Simulation summary

Mg3Cr2F12 (space group P21212)
functional: HSE06
theoretical smallest direct band-gap energy Eg,dir: 5.09 eV

Ni2Mo3O8 (space group P63mc)
functional: r²SCAN+rVV10
magnetic moment: 0.31 μB per atom

Ti2ReBe (space group Pmma), (001)-oriented surface, slab: large
functional: r2SCAN
meta-GGA (r2SCAN) adsorption energy for *Cl: -2.72 eV
OH adsorption energy (r2SCAN): -2.49 eV
atomic chlorine adsorption energy minus OH adsorption energy from the r²SCAN meta-GGA: -0.23 eV

Zr36Au17C18S (space group P-6m2)
functional: r2SCAN
shear modulus G: 58 GPa
modulus of elasticity: 156 GPa

Sc4Hf3O12 (space group P-1)
functional: r2SCAN
shear modulus G: 82 GPa
modulus of elasticity: 217 GPa

CuGeSiP3 (space group Cm)
functional: r2SCAN
bulk elastic modulus: 98 GPa

Ba13Hg2Te13 (space group I4/mmm)
functional: r²SCAN+rVV10
average volume per atom: 41.9 Å³/atom

Ti4Re2OsPd (space group P4/mmm), (201)-oriented surface
functional: r2SCAN
surface energy per unit area: 2.99 J/m^2

ReN2H (space group R3m), (11-20)-oriented surface
functional: r²SCAN+rVV10
surface energy per unit area: 3.13 J/m^2

Zr5Bi3S (space group P63/mcm)
functional: r²SCAN+rVV10
bulk elastic modulus: 114 GPa

Ta3Ge (space group I-4)
functional: r2SCAN
theoretical energy band gap: 0.00 eV
lab value: Ta3Ge (phase not stated): band gap 0 eV (a metal, no gap)

Hf3Zr2Nb3N8 (space group Im-3m), neutral nitrogen vacancy
functional: r2SCAN
change in total cell magnetization due to one vacancy: 0.00 μB

La3Cu3Sb4 (space group I-43d)
functional: HSE06
theoretical smallest direct band-gap energy Eg,dir: 0.56 eV
theoretical energy gap including spin-orbit interaction: 0.41 eV

Zr8N5 (space group P-4m2)
functional: r2SCAN
E_form: -1.52 eV per atom

AgIn3Te2Se3 (space group P1), neutral silver vacancy
functional: r²SCAN+rVV10
change in total cell magnetization due to one vacancy: 0.74 μB

TlCu3S2 (space group P-3m1)
functional: r²SCAN+rVV10
bulk elastic modulus: 26 GPa

La2CdSe4 (space group I-42d)
functional: r²SCAN+rVV10
average volume per atom: 26.1 Å³/atom

Ta2NbC3 (space group I4/mmm)
functional: r2SCAN
density: 12.17 g/cm3
signed distance to the hull of all other phases (positive above): 9 meV atom⁻¹
energy of cohesion: 8.21 eV per atom
DOS at the Fermi level: 0.27 per eV per atom

CsBa16O16 (space group Cmmm)
functional: r²SCAN+rVV10
bulk elastic modulus: 25 GPa

AcVO4 (space group Cmce), (100)-oriented surface
functional: r2SCAN
surface energy per unit area: 0.52 J/m^2

SrCaHf2O6 (space group P21/m), (101)-oriented surface
functional: r²SCAN+rVV10
surface energy per unit area: 1.54 J/m^2

La5CTe4 (space group I4/m)
functional: r²SCAN+rVV10
density: 6.48 g/cm3
signed distance to the hull of all other phases (positive above): 64 meV atom⁻¹
energy of cohesion: 5.37 eV per atom
DOS at the Fermi level: 0.59 per eV per atom

CaTi6C3O6 (space group P-31m)
functional: r2SCAN
average volume per atom: 11.7 Å³/atom

C14 Laves phase ScTc2 (space group P63/mmc), (0001)-oriented surface
functional: learned potential, on a structure that it relaxed and DFT didn't
E_ads(N) from an ML potential on its own relaxed geometry without DFT relaxation: -1.12 eV
E_ads(O) from an ML potential on its own relaxed geometry without DFT relaxation: -1.78 eV
adsorption energy of N relative to that of O from a machine-learned potential, on a structure relaxed with that potential rather than DFT: 0.66 eV